Calculated properties

Ga<sub>5</sub>BN<sub>4</sub>P<sub>2</sub> in #156, fixed Ga<sub>5</sub>BN<sub>4</sub>As<sub>2</sub> cell by DFT (PBEsol) → density of states within about 0.4 eV of the Fermi energy 0.058 states/eV per atom
SnSi11 in C222, +1.5% biaxial strain in the (001) plane by DFT (PBEsol) → density of states within about 0.4 eV of the Fermi energy 0.366 states/eV per atom, average of the two in-plane principal stresses (tension taken as positive) 2.918 GPa
TiRuIr2O8 in Pmmm, +2% biaxial strain in the (001) plane, other dimensions held by DFT (PBE) → density of states within about 0.4 eV of the Fermi energy 0.547 states/eV per atom, strain energy per atom 17.21 meV per atom, average of the two in-plane principal stresses (tension taken as positive) 12.14 GPa
cubic strontium ferrate(IV), NM calculation by DFT (PBE) (remark: doubtful) → density of states within about 0.4 eV of the Fermi energy 1.192 states/eV per atom
TiPt<sub>4</sub>Te<sub>6</sub>Se<sub>4</sub> in #156 by r2SCAN+rVV10 → density of states within about 0.4 eV of the Fermi energy 0.332 states/eV per atom
TiAu<sub>3</sub>Al<sub>8</sub> in #21 by DFT (PBEsol) → density of states within about 0.4 eV of the Fermi energy 0.404 states/eV per atom
HfVS<sub>4</sub> in #164 by PBE+D3(BJ) → density of states within about 0.4 eV of the Fermi energy 0.396 states/eV per atom, spin polarization P close to the Fermi level 69.81 %, max. atomic spin moment m<sub>s</sub> 1.102 μ_B
Pt<sub>8</sub>GeSi<sub>7</sub> in #8, fixed Ni<sub>8</sub>GeSi<sub>7</sub> cell by DFT (r2SCAN) → density of states within about 0.4 eV of the Fermi energy 0.199 states/eV per atom
MgHf<sub>2</sub>Ti in #25 by DFT (PBEsol) → density of states within about 0.4 eV of the Fermi energy 1.155 states/eV per atom
Zr<sub>3</sub>V<sub>2</sub>S<sub>2</sub>Se<sub>8</sub> in #156 by optB88-vdW → density of states within about 0.4 eV of the Fermi energy 0.437 states/eV per atom, spin polarization P close to the Fermi level 57.66 %, max. atomic spin moment m<sub>s</sub> 1.229 μ_B
TiMo<sub>3</sub>S<sub>4</sub>Se<sub>4</sub> in #25, (010) in-plane biaxial strain of +2% by r2SCAN+rVV10 (remark: doubtful: the average over energy may be far from the value at the Fermi level itself, and can even change the other way) → density of states within about 0.4 eV of the Fermi energy 0.294 states/eV per atom
HfZrAs4 in Pmn21, +3% biaxial strain in the (100) plane, other dimensions held by DFT (PBE) → density of states within about 0.4 eV of the Fermi energy 0.174 states/eV per atom
NbVO<sub>4</sub> in #109, -3% [001] uniaxial strain by DFT (PBEsol) → density of states within about 0.4 eV of the Fermi energy 0.400 states/eV per atom, spin polarization P close to the Fermi level 57.53 %, max. atomic spin moment m<sub>s</sub> 1.217 μ_B, strain energy per atom 8.918 meV per atom, σ (uniaxial, tension positive) -8.603 GPa
HfZr<sub>2</sub>N<sub>3</sub> in #12, -2% [001] uniaxial strain by DFT (PBEsol) → density of states within about 0.4 eV of the Fermi energy 0.312 states/eV per atom, strain energy per atom 5.327 meV per atom, σ (uniaxial, tension positive) -7.442 GPa
Zr<sub>2</sub>CuSe<sub>4</sub> in #227, (110) in-plane biaxial strain of +1% by GFN1-xTB (tight binding) → density of states within about 0.4 eV of the Fermi energy 0.867 states/eV per atom, strain energy per atom 1.545 meV per atom, average of the two in-plane principal stresses (tension taken as positive) 0.973 GPa
cubic PbMoO<sub>3</sub> by DFT (PBEsol) → density of states within about 0.4 eV of the Fermi energy 0.431 states/eV per atom, Hill shear modulus 55.89 GPa, E<sub>VRH</sub> 153.9 GPa, elastic stiffness constant C<sub>11</sub> 353.4 GPa, elastic stiffness constant C<sub>12</sub> 135.1 GPa, elastic stiffness constant C<sub>44</sub> 34.45 GPa